Formula	Space group	Functional	Result
Cl6NaNpRb	P-31c	r²SCAN+rVV10	magnetisation 0.12 T
Ba3Fe2O7	I4/mmm	r²SCAN+U	magnetisation 0.56 T; spin polarisation at Fermi level 100 %
AuMnZn	P-62m	r2SCAN	magnetisation 0.99 T; spin polarisation at Fermi level -34 %
FeNiPdPt	I-4m2	r2SCAN	magnetisation 1.06 T; spin polarisation at Fermi level -73 %